Simulation summary

Within DFT-PBEsol, a neutral Co-on-Al antisite defect in B2 cobalt aluminide (32-site supercell, μ_Co at the Co-rich limit) is found to have a formation energy E_f of 0.8 eV.